Calculated properties

Compound & Symmetry & System & Theory & Remark & Result \\
\hline
SiH$_2$Br$_2$* on Si-terminated t-WSi$_2$(112) & - & - & rev-vdW-DF2 & - & ΔE$_{ZPE}$,ads 0.01 eV; Bader charge on the adsorbate (net) -0.01 e; ΔWF on adsorption, 1.24 nm² per adsorbate -0.20 eV; highest unscaled harmonic adsorbate frequency ω$_{max}$ 2204 cm⁻¹ \\
O1 Zn1 & P6$_3$mc & N replacing O at the I$_1$ fault, (0001) plane,, in the q = -1 charge state & r²SCAN & - & nitrogen Bader net charge at the nearest site to the fault plane -1.52 e; shortest interatomic distance from N at the site adjacent to the fault plane (closest site) 1.907 angstrom; Q$_{Bader}$(N), far from the fault -1.53 e; N nearest-neighbour distance far from the fault plane 1.907 angstrom \\
the gas-phase dissociation ZnEt2(SMe2) → ZnEt2 + Me2S & - & - & ωB97M-V//ωB97X-D3(BJ) & not checked against measurements & bond cleavage energy at 0 K 0.29 eV \\
Al3 Ti1 & I4/mmm & Ru atom occupying an Al lattice site, Al 2b site, D0_22 structure & RPBE + defect scattering theory & not checked against measurements & direction-averaged residual resistivity per atomic percent in the dilute limit 32.5 μΩ cm per at.% \\
layered hexagonal Al$_{0.75}$Sc$_{0.25}$N co-doped with 8.33 cat% Zn and 8.33 cat% Si, held flat & - & zero stress, one Al$_{28}$Sc$_{12}$Si$_4$Zn$_4$N$_{48}$ special quasirandom structure (SQS) & LDA & not checked against measurements & a-axis lattice parameter 3.369 angstrom; c-axis lattice constant 4.226 angstrom \\
a free-standing (100) film of 8 cation layers cut from monoclinic (P21/c) HfO2 & - & bare & HSE06 on r2SCAN+rVV10 geometries & not checked against measurements; the k-mesh can miss a band edge & average ionization potential of the two surfaces 8.27 eV; average electron affinity (EA) of the top and bottom surfaces 3.02 eV; computed bandgap energy (counting any surface states) 5.26 eV \\
isolated neutral Ga–Sb atom pair & - & zero of energy at infinitely separated atoms, lowest electronic state obtained & scalar-relativistic PBE0 & not checked against measurements & potential energy of interaction with the atoms 2.2 Å apart -0.988 eV; potential energy of interaction with the atoms 2.4 Å apart -1.560 eV \\
Si(111), with one H on each top Si atom & - & etch step (*Si)3SiH + HF(g) → (*Si)3SiF + H2(g) (HF replacing H), 1.15 nm² cell & ωB97M-V//r2SCAN+rVV10 & r2SCAN+rVV10 missed its lab check on barriers & activation energy from the adsorbed state 1.50 eV; transition state energy with respect to the separated reactants 1.38 eV; backward barrier from the adsorbed product state 2.37 eV \\
polar orthorhombic (Pca21) Hf0.5Zr0.5O2 with Mg on 3.12% of the cation sites and compensating vacancies on 1.56% of the O sites & - & clamped to the polar phase's (111) plane at +1% biaxial strain, in its own lowest orientation, one quasi-random Zr16Hf15MgO63 cell & r2SCAN+rVV10 & not checked against measurements & shortest cell edge in the pseudocubic setting 5.064 angstrom; pseudocubic lattice parameter b$_{pc}$, with a$_{pc}$ ≤ b$_{pc}$ ≤ c$_{pc}$ 5.087 angstrom; longest edge of the pseudocubic cell 5.266 angstrom \\
isolated neutral Li–Hg atom pair & - & lowest state found, a positive value means Hg is the positive end of the dipole & scalar-relativistic r2SCAN & - & dipole moment with the atoms 0.4 Å apart -1.36 D; dipole moment with the atoms 0.45 Å apart -1.29 D; dipole moment with the atoms 0.5 Å apart -1.27 D; dipole moment with the atoms 0.6 Å apart -1.54 D; dipole moment with the atoms 0.7 Å apart -2.35 D; dipole moment with the atoms 0.8 Å apart -3.45 D \\
PbTiO$_3$ with the perovskite structure & - & (001) film at 0% biaxial strain, space group Amm2 & r2SCAN+rVV10 & not checked against measurements & energy of the strained cell relative to the stress-free cell 27.9 meV per formula unit; ⟨σ$_∥$⟩ (tension positive) 0.1 GPa \\
unfunctionalized TiN(100) & - & ordered monolayer of the phosphonic acid C4H11O3P (R-PO(OH)2 → RPO3H* + ½ H2, R = butyl), packing density 4.48 molecules/nm², 2 per supercell & r2SCAN+rVV10 on rev-vdW-DF2 geometries & not checked against measurements & monolayer formation energy per molecule from the uncoated substrate and the vapor (negative values favorable) -3.65 eV; work function of the unfunctionalized surface 2.78 eV \\
the reaction Rh(C2H4)(Cp)* → Rh(Cp)* + C2H4* on Si-terminated MnP-type RhSi(011) (axes b < a < c) & - & - & harmonic transition-state theory on r2SCAN+rVV10//rev-vdW-DF2 & the same calculation in rev-vdW-DF2 missed its lab check on barriers & log10 of the forward rate coefficient in s⁻¹ at 200 °C 8.0; log10 of the forward rate coefficient in s⁻¹ at 300 °C 9.1; log10 of the forward rate coefficient in s⁻¹ at 400 °C 9.9; log₁₀(k_−1/s⁻¹), reverse step, per site with θ = 1 for each reacting adsorbate, T = 300 °C 2.9 \\
silicon-rich hydrogenated amorphous silicon nitride (SiN:H) with 13% H (modelled as Si52N56H16) & - & reaction Si-Si + HF → Si-F + H-Si of one molecule with one Si-Si bond, at one 2.33 Å bond picked as typical, with the attacked Si bonded to 3 N and 1 Si, and the leaving Si to 2 N and 2 Si at angles of 102°, 111° and 134° to the bond, with the molecule beside it, before it reacts & r2SCAN+rVV10 & the glass is a bond-switching model & d(Si_attacked–Si_leaving) 2.38 angstrom; distance between the attacked Si and the F of the molecule 3.46 angstrom; F(molecule)–H(transferred) distance 0.97 angstrom; leaving Si–transferred H separation 2.53 angstrom \\
Cl on O's site in amorphous In-Zn oxide (In:Zn = 1:2) & - & at an O site originally bonded to Zn at 2.02 Å, Zn at 2.04 Å, In at 2.09 Å, In at 2.16 Å & DD-PBE0 & a learned potential made the glass; not checked against measurements; one site in one model & transition level ε(+1/−1) measured down from the CBM -0.98 eV \\
clean α-Al$_2$O$_3$(0001) slab & - & N atom (in H8NSi3; bonded to 3 Si, and to Al of the surface) of reacted trisilylamine (split into H8NSi3 (on Al and O) and H (on Al)), surface coverage 0.73 nm⁻² & HSE06 ΔSCF on r2SCAN+rVV10 geometries & its lab check passed, but had no case like this; other products may be lower & N 1s binding energy (referenced to the vacuum level of the adsorbate-free surface, calibrated to one measured line) 402.66 eV \\
gas-phase ligand-exchange reaction Pt(CH$_3$)$_2$(CO)$_2$ + SiH$_2$Cl$_2$ → Pt(CH$_3$)Cl(CO)$_2$ + SiH$_2$ClCH$_3$ & - & - & transition-state theory with Eckart tunneling on PW6B95-D3(BJ)//ωB97X-D3(BJ) & not checked against measurements; part of the path wasn't followed, so the barrier may be higher & common logarithm of the high-pressure limiting rate coefficient in cm³ molecule⁻¹ s⁻¹ at 100 °C -38.6; common logarithm of the high-pressure limiting rate coefficient in cm³ molecule⁻¹ s⁻¹ at 200 °C -33.8; common logarithm of the high-pressure limiting rate coefficient in cm³ molecule⁻¹ s⁻¹ at 300 °C -30.6; common logarithm of the high-pressure limiting rate coefficient in cm³ molecule⁻¹ s⁻¹ at 400 °C -28.4 \\
the reaction PF3* → PF2* + F* on Rh(111) & - & - & harmonic transition-state theory on rev-vdW-DF2 & this method missed its lab check on barriers & log10 of the forward rate coefficient in s⁻¹ at 200 °C 2.5; log10 of the forward rate coefficient in s⁻¹ at 300 °C 4.4; log10 of the forward rate coefficient in s⁻¹ at 400 °C 5.6; log₁₀(k_−1/s⁻¹), reverse step, per site with θ = 1 for each reacting adsorbate, T = 300 °C 7.5; log10 of the reactive sticking coefficient at 300 °C 0.0 \\
Mn at the [1$\bar{1}$0] Σ11 (113) symmetric tilt grain boundary in bcc Mo & - & preferred segregation site, areal solute density 1/0.99 nm⁻² & r²SCAN & - & d$_{min}$(Mn-Mo) at the Mn solute 2.42 angstrom; Bader partial charge of the Mn impurity atom -0.14 e; on-site moment of the Mn solute by Hirshfeld population analysis 2.42 Bohr magnetons; Voronoi atomic volume of segregated Mn 14.2 Å³ \\
clean (110)-oriented RuAl surface & - & surface Ru atom (bonded to 6 Al and 4 Ru, and to N and Ta of the adsorbate; 0.3 Å above the adsorbate-free surface's top heavy atom; one of 2 alike) beside reacted Ta(NMe2)5 (split into C8H24N4Ta (on Al and Ru), C2H5N (on Al and Ru) and H (on Ru)), surface coverage 1.00 nm⁻² & PBEsol ΔSCF on r2SCAN+rVV10 geometries & its lab check passed, but had no case like this; other products may be lower & E$_B$(Ru 3d5/2) − E$_B$(substrate Ru 3d5/2) 0.46 eV \\
amorphous InGaZnO4 (cooled at 3 K/ps) & - & Zn atom (bonded to 4 O; 2.50 Å from the defect) at interstitial H (charge -1; as a hydroxyl; nearest metals Zn at 2.5 Å, Ga at 2.7 Å, Ga at 2.8 Å, Zn at 2.8 Å and In at 2.9 Å) & LAK on r2SCAN geometries & such values missed their lab check; a learned potential made the glass; metals trap two of the electrons, and in HSE06 such forms are almost never as stable as charge +1 & electric quadrupole interaction constant C_Q(⁶⁷Zn) 28.4 MHz \\
H-terminated Si$_{0.75}$Ge$_{0.25}$(001)-(2×1), pseudomorphically strained to Si (−1.0%) & - & reaction Si2H6(g) + H* → SiH3* + SiH4(g) (exchange with a surface group; the molecule's Si atom gives one of its own H atoms to the leaving group, and takes the surface's) at a surface Si atom, A = 2.36 nm² per surface cell & transition-state theory on ωB97M-V//r2SCAN+rVV10 with a CCSD(T) cluster correction & not checked against measurements; one random arrangement of the alloy & base-10 logarithm of the per-site rate (s⁻¹, per free site) of barrier crossing from the gas at 1 Torr and 400 °C -9.7; base-10 logarithm of the per-site rate (s⁻¹, per free site) of barrier crossing from the gas at 1 Torr and 600 °C -6.9; base-10 logarithm of the per-site rate (s⁻¹, per free site) of barrier crossing from the gas at 1 Torr and 800 °C -5.1; base-10 logarithm of the per-site rate (s⁻¹, per free site) of barrier crossing from the gas at 1 Torr and 1000 °C -3.8; log10 of the surface reaction rate constant in s⁻¹, starting from the adsorbed state, at 400 °C -2.4; log10 of the surface reaction rate constant in s⁻¹, starting from the adsorbed state, at 600 °C 1.0 \\
Pt9Cu3B5 & P-62m & r2SCAN structure & r2SCAN+SOC + Boltzmann transport with a constant relaxation time & the same calculation in r2SCAN missed its lab check on Hall coefficients for a constant mean free path; the mean Hall coefficient's sign depends on the scattering that is assumed; so anisotropic that a polycrystal's value can lie far from the mean & ordinary low-field Hall coefficient R$_H$ for B ∥ a at 295 K (negative for electrons) 0.222 ×10⁻¹⁰ m³/C; 295 K low-field ordinary Hall coefficient (B along c, electrons negative, holes positive) 6.57 ×10⁻¹⁰ m³/C; ordinary Hall coefficient R$_0$ in the weak-field limit at 295 K, averaged over directions (negative for electron-like carriers) 2.34 ×10⁻¹⁰ m³/C \\
gaseous Si(CH2Ph)(OMe)3 & - & name: (benzyl)trimethoxysilane & binary-encounter-Bethe (BEB) theory on Hartree-Fock orbitals with an ωB97M-V threshold & not checked against measurements & rate coefficient for ionization by electron impact (Maxwell–Boltzmann distribution, k_BT_e = 2 eV) 7.3e-16 m³/s; rate coefficient for ionization by electron impact (Maxwell–Boltzmann distribution, k_BT_e = 3 eV) 5.3e-15 m³/s; rate coefficient for ionization by electron impact (Maxwell–Boltzmann distribution, k_BT_e = 5 eV) 3.4e-14 m³/s; rate coefficient for ionization by electron impact (Maxwell–Boltzmann distribution, k_BT_e = 10 eV) 1.9e-13 m³/s \\
gas-phase reaction MoCl5 + cyclo[OSiH2OSiH2OSiH2OSiH2] → Mo(OSiH2OSiH2OSiH2OSiH2Cl)Cl4 & - & second reactant: a molecular model of a siloxane ring of four Si; surface modeled: silica & r2SCAN-D4//ωB97X-D3(BJ) & not checked against measurements & activation enthalpy at 298 K relative to the separated reactants on the doublet surface 46.8 kJ mol⁻¹ \\
isolated neutral Fe–Rb atom pair & - & zero of energy at infinitely separated atoms, lowest electronic state obtained & scalar-relativistic Hartree-Fock & not checked against measurements & potential energy of interaction with the atoms 2 Å apart 5.418 eV; potential energy of interaction with the atoms 2.2 Å apart 3.658 eV; potential energy of interaction with the atoms 2.4 Å apart 2.455 eV; potential energy of interaction with the atoms 2.6 Å apart 1.684 eV \\
aqueous cleavage of the B-O bond of [B(OH)F2-OSiH3]⁻ (a cluster model of borosilicate glass) by water (helped by H3PO4) & - & 3 extra explicit H2O, [etchant] = 1 M, dissociative mechanism & ωB97M-V/C-PCM//B3LYP-D4 & this method missed its lab check & Gibbs free energy barrier at 25 °C (largest rise from the reactants or any preceding minimum) 72.3 kJ mol⁻¹; log10 k (Eyring, per bond, k in s⁻¹, 25 °C, 1 M etchant) 0.1 \\
interstitial H in amorphous In-Ga-Zn oxide (In:Ga:Zn = 5:1:6) & - & mean over sites & DD-PBE0 & a learned potential made the glass; not checked against measurements; only 8 of 28 sites gave a value; in r2SCAN it would probably ionise first at some sites; a larger cell would probably lower r2SCAN's barrier at most sites & minimum barrier for a single hop converting M–H to hydroxyl, q = -1 1.24 eV \\
a-SiO$_2$ with a surface OH coverage of 4.1 per nm² & - & reaction O-H* + HfCl4 → O-HfCl3* + HCl at a full inhibitor layer of pivalic acid (bound by tBuCOOH + OH* → C5H9O2* + H2O; 2.8 per nm²), 1.45 nm² slab cell, gas phase at 10 Pa & transition-state theory on HSE06-D3(BJ)//r2SCAN+rVV10 & not checked against measurements; one patch of a glass that a learned potential made; the slab has a lower form; with estimated vibrations & log10 of the net turnover frequency in s⁻¹ at 150 °C, neglecting competing reactions 4.1; log10 of the net turnover frequency in s⁻¹ at 250 °C, neglecting competing reactions 3.9; log10 of the net turnover frequency in s⁻¹ at 350 °C, neglecting competing reactions 3.4 \\
bixbyite In2O3 & Ia-3 & Au on In's site, on the 8a site with 6 O neighbours at a mean 2.18 Å & DD-RSH-CAM & this charge state isn't settled & d$_{NN}$(Au–O) at q = -1 2.21 angstrom; distance of the Au atom from the lattice site, charge -1 0.00 angstrom \\
freestanding 2H-MoS$_2$ (monolayer, 4% biaxial tensile strain) with one Mo interstitial inside the sheet & - & - & r2SCAN+rVV10+SOC & such values missed their lab check & transition level ε(+1/0) measured from the VBM -0.05 eV; transition level ε(+1/0) measured down from the CBM 0.92 eV; defect level ε(+1/0) with respect to the vacuum level -5.95 eV \\
Ge & P63/mmc & slip by 1/3[-1-123] on (11-22), between atomic planes 1.28 Å apart & r²SCAN & not checked against measurements & γ$_{usf}$ with in-plane atomic positions held fixed and relaxation along the plane normal 1958 mJ/m²; position of the unstable stacking fault as a fraction of the slip vector (normal relaxation only) 0.75; ideal shear strength (atoms relaxed only normal to the slip plane) 20.53 GPa \\